Crystal, Space group, Theory, Result
hexagonal Mg₆ZnAl, P-6m2, r2SCAN meta-GGA, EFG V_zz (Zn) -0.62 ×10²¹ V/m²; EFG asymmetry parameter η at the Zn site 0.00; absolute value of the nuclear quadrupole coupling constant of zinc 1.82 MHz; highest zero-field quadrupole resonance frequency of the Zn nuclei 0.545 MHz; EFG V_zz (Al) -0.19 ×10²¹ V/m²; EFG asymmetry parameter η at the Al site 0.00
orthorhombic CaNiAu, Imma, r2SCAN meta-GGA, mean Bader atomic volume of calcium 13.2 Å³; mean Bader atomic volume of nickel 16.3 Å³; mean Bader atomic volume of gold 24.3 Å³
orthorhombic Mn₅Pd₄Pt, Pmmm, r2SCAN meta-GGA, density of states at the Fermi energy including spin-orbit interaction 0.11 per eV per atom
La2NiRh3Ge4, P-4m2, r2SCAN meta-GGA, La 5d projected DOS at the Fermi level (states/eV per La atom) 0.67; La 4f projected DOS at the Fermi level (states/eV per La atom) 0.082; Ni 3d projected DOS at the Fermi level (states/eV per Ni atom) 0.70; Rh 4d projected DOS at the Fermi level (states/eV per Rh atom) 0.55; Ge 4s projected DOS at the Fermi level (states/eV per Ge atom) 0.042; Ge 4p projected DOS at the Fermi level (states/eV per Ge atom) 0.41